First-principles data

Q: What does DFT-HSE06 give for Sr4BiSbBr2 (P2/m, No. 10) (1 + 1 superlattice)?
A: The mean bond length at the Sb site for 6-fold coordination is 3.250 Å and the mean bond length at the Bi site for 6-fold coordination is 3.274 Å.

Q: What does DFT-r2SCAN give for InGaAl2Sb2As2 (P2, No. 3) (1 + 1 superlattice)?
A: The mean bond length at the Sb site for 6-fold coordination is 2.959 Å and the mean bond length at the As site for 6-fold coordination is 2.831 Å.

Task: estimate the DFT-HSE06 result for BaSbO3 (C2/m, No. 12).
Answer: mean bond length at the Sb site for 6-fold coordination 2.123 Å